- InGaSSe in P2/m, (100) surface, 18.9 Å film: HSE06 (remark: doubtful: it includes the strain energy of another functional's geometry) surface energy 0.41 J/m2
- Ga6Al2AsSb7 in P3m1, neutral As-on-Al antisite (site 1 of 2), 48-atom cell, from the pure elements: r2SCAN formation energy 1.71 eV